DFT results

surface-hydroxylated (0001) α-Al2O3 (areal density of bridging OH = 15.3 nm⁻²), adsorbed product of the step O-H* + SiH(NMe2)3 → O-SiH(NMe2)2* + HNMe2, at a coverage of 0.73/nm²
functional: r2SCAN on r2SCAN+rVV10 geometries
remark: the product may have lower forms
adsorption-induced vacuum level shift ΔE_vac (relative to the surface without adsorbate): 0.06 eV